DFT results

Mg$_2$HfZrN$_4$ in P2/m, No. 10, -1% biaxial strain in the (001) plane by rev-vdW-DF2 (remark: doubtful) -> CBM effective mass 0.36 m_e
spinel ZnGa$_2$O$_4$ in Fd-3m, No. 227, +0.5% biaxial strain in the (001) plane by HSE06 -> CBM effective mass 0.27 m_e